* LaZnGa3 in I4mm, neutral Zn interstitial, 25-atom cell, from the pure elements: DFT-r2SCAN E_f 3.00 eV
* Ca₃NiIn₃Ge₂ (calcium nickel indium germanide) in P6̄2m: DFT-PBEsol lowest zone-centre optic mode frequency (negative when imaginary) 77.89 cm-1